Computed values

hybrid DFT (HSE06) run on 4H-silicon carbide (P63mc), beryllium substituting for silicon next to beryllium substituting for silicon (Be_{Si}–Be_{Si}), lowest-energy configuration for each charge state (remark: the pair may not be bound; not checked against measurements) finished: charge-state -2 relaxation volume, Fermi level pinned to the valence band edge = -0.6 Å³, relaxation volume in charge state -2 with the Fermi level at the conduction band minimum = -1.4 Å³, change in formation energy per unit tensile biaxial strain in the (001) plane for charge state -2 with the Fermi level at the valence band maximum = 119 meV/%, minimum ∂E_form/∂ε over orientations, uniaxial tension along [100] with lateral relaxation, charge state -2, Fermi level at Ev = 7 meV/%, upper limit over orientations of the formation energy vs. tensile strain slope, uniaxial stress along [100], charge -2, Fermi energy at the valence band edge = 109 meV/%
DD-PBE0 on HSE06 geometries run on wurtzite GaN (P63mc), P on N's site next to interstitial N, charge 0, spin 1/2, about Cs symmetry, nucleus: Ga with 4 N at 1.90 to 1.94 Å and 1 P at 2.67 Å, 2.67 Å from the atom with the most spin, mean of 2 alike finished: ⁶⁹Ga nuclear quadrupole coupling eQV_zz/h = 34.4 MHz, site spin magnetisation (Voronoi-cell integration) = 0.011 electrons
DFT (r2SCAN) run on O interstitial at the Al-terminated θ-CuAl2(001)–Ta-terminated WC-type TaN(0001) coincidence interphase boundary, minimum-energy site, areal solute density 1/1.08 nm⁻², commensurate 3:15 surface cells, θ = 15°, ε(TaN) = 0.1%, -3.7% (remark: an idealized interface, with no sites tried inside the TaN) finished: solute-to-nearest-Al distance for the O solute = 1.80 Å, V_Vor(O solute) = 13.0 Å³
B3LYP-D4/C-PCM run on the first transition state in the aqueous cleavage of the Si-O bond of SiF3-OSi(OH)3 (a cluster model of SiO2) by H2O2 (keeping its O-O bond), 3 further explicit waters, etchant at 1 mol/L, associative path; at this point: Si-O forms and H transfer finished: distance between the central Si and the leaving O = 1.597 Å, magnitude of the imaginary frequency ν‡ = 131 cm⁻¹, d(Si–O) of the forming bond = 2.243 Å, angle of the bond being formed to the leaving-group bond = 87 deg
transition-state theory on ωB97M-V//r²SCAN+rVV10 with a CCSD(T) cluster correction run on Ge(100)-2×1 covered by OH and H (one each per dimer), same-side OH arrangement along the dimer row, reaction O-H* + SiCl4 → O-SiCl3* + HCl (first ligand exchange), surface supercell of 1.28 nm² (remark: r2SCAN+rVV10 missed its lab check on barriers; this method's largest rise lies between other states) finished: decadic logarithm of the rate per available site in 1/s, from the gas phase over the barrier, at 1 Torr and 100 °C = 2.5, decadic logarithm of the rate per available site in 1/s, from the gas phase over the barrier, at 1 Torr and 200 °C = 2.2, decadic logarithm of the rate per available site in 1/s, from the gas phase over the barrier, at 1 Torr and 300 °C = 2.0, decadic logarithm of the rate per available site in 1/s, from the gas phase over the barrier, at 1 Torr and 400 °C = 1.9, log k (base 10, s⁻¹) referenced to the adsorbed state, T = 100 °C = 9.3, log k (base 10, s⁻¹) referenced to the adsorbed state, T = 200 °C = 10.2
DFT (r2SCAN) run on 2H-molybdenum disulfide (P63/mmc), carbon substituting for sulfur next to rhenium substituting for molybdenum (C_{S}–Re_{Mo}), 2H polytype, at the measured lattice, charge +1, Cs symmetry, local vibrational mode: the 2nd highest of 3, mainly a stretch of Re-C finished: harmonic isotopic shift Δν relative to ¹²C on ¹³C labeling of the defect's C atom = -23.2 cm⁻¹
RPBE run on •Ge≡Ge3 defect near the GeO2/Ge(001) interface, 1.5 Å into the Ge from interface 2, total charge 0, reaction: Ge-H + HF → Ge-F + H2 (remark: one path at one site in one model; not checked against measurements) finished: backward barrier = 1.52 eV
PBEsol on HSE06 geometries run on aluminum nitride (AlN), hafnium substituting for aluminum next to hafnium substituting for aluminum (Hf_{Al}–Hf_{Al}), q = +1, S = 1/2, approximate Cs symmetry finished: total aluminum spin population = 0.17 electrons, total hafnium spin population = 0.51 electrons, total nitrogen spin population = 0.32 electrons
DFT-PBEsol run on monoclinic (P21/c) ZrO2 with Sc on 3.12% of the cation sites and Cl on 1.56% of the anion sites, stress-free, one quasi-random Zr31ScO63Cl cell (remark: not checked against measurements) finished: energy difference from the polar Pca2_1 phase, E − E(Pca2_1) = -50.8 meV per formula unit
hybrid DFT (HSE06) run on quartz (silica) (P3221), magnesium substituting for silicon next to an interstitial sodium atom (Mg_{Si}–Na_{i}), charge 0, spin 1/2, about C1 symmetry, nucleus: Mg with 4 O at 1.82 to 1.97 Å, part of the defect, 1.97 Å from the atom with the most spin (remark: the sign means little, as η is near 1) finished: magnesium-25 quadrupole coupling constant eQV_zz/h = -19.6 MHz, EFG asymmetry (Vxx − Vyy)/Vzz = 0.91
ωB97X-D3(BJ) run on product-complex minimum on the gas-phase potential energy surface for the protolysis InF3 + HBr → InBrF2 + HF, S = 0 finished: H–F separation for the bond created by the reaction = 0.98 Å, Mayer bond order for the hydrogen–fluorine bond established in the course of the reaction = 0.79
r²SCAN+rVV10 run on hydroxylated (111) surface of bixbyite-type In2O3 with a bridging OH coverage of 3.4 nm⁻², Al atom (in AlCl2; bonded to 2 Cl, and to 2 O of the surface) of the adsorbed product of the step O-H* + AlCl3 → O-AlCl2* + HCl, adsorbate coverage of 0.56 per nm² (remark: the product may have lower forms) finished: shortest Al–Cl bond = 2.10 Å, max. Al-Cl bond distance = 2.16 Å, distance from Al to the nearest surface O atom = 1.75 Å, largest Al(adsorbate)–O(surface) bond distance = 1.80 Å, height z (z = 0 at the top heavy atom of the adsorbate-free surface) = 1.3 Å
LAK on r²SCAN geometries run on low-density amorphous InGaZnO4 (5.24 g/cm³), O atom (bonded to 1 In and 2 Ga; to 1 In, 1 Ga and 1 Zn without the defect; 2.75 Å from the defect) at an O vacancy with one H 2.5 Å away (charge -1; as H on metal; the missing O was bonded to 1 In and 2 Zn; the metals nearest to the vacant site are Zn at 1.2 Å, In at 1.9 Å, Zn at 2.8 Å, Ga at 3.1 Å and Ga at 3.4 Å) (remark: such values missed their lab check; a learned potential made the glass; metals trap two of the electrons, and in HSE06 such forms are almost never as stable as charge +1) finished: C_Q(¹⁷O) = 3.56 MHz
RPBE//rev-vdW-DF2 run on splitting of surface-bound N2O into surface-bound NO and one nitrogen adatom on iridium (111) precovered with methylcyclopentadienyl at an areal density of 1.9 nm⁻², A = 1.61 nm² (remark: the barrier may be too high, as the path starts above the reactants' lowest state; the clean surface's cell may differ in width) finished: transition-state destabilization relative to the clean surface, both energies referenced to the gas (positive = less stable) = -0.02 eV
r²SCAN+rVV10//rev-vdW-DF2 run on HCO on ruthenium(10-15) with a chd precoverage of 1.2 per nm², 1.69 nm² cell, chd: 1,3-cyclohexadiene (remark: the same calculation in rev-vdW-DF2 missed its lab check on clean surfaces) finished: formation energy referenced to gas-phase CH4, H2O and H2 = 0.90 eV
hybrid DFT (HSE06) run on HZO (HfZrO4) (Pc), yttrium substituting for zirconium next to yttrium substituting for zirconium (Y_{Zr}–Y_{Zr}), polar orthorhombic phase, Hf and Zr in alternate (001) planes, charge -1, spin 1/2, about C1 symmetry, nucleus: Hf with 7 O at 2.09 to 2.25 Å, 2.1 Å from the atom with the most spin (remark: this charge is never the stable one; the isotropic part lacks core polarization) finished: ¹⁷⁷Hf A-tensor eigenvalue of smallest magnitude = -19.0 MHz, intermediate-magnitude principal value of the ¹⁷⁷Hf hyperfine tensor = -19.4 MHz, principal component of A(¹⁷⁷Hf) with the largest absolute value = -21.2 MHz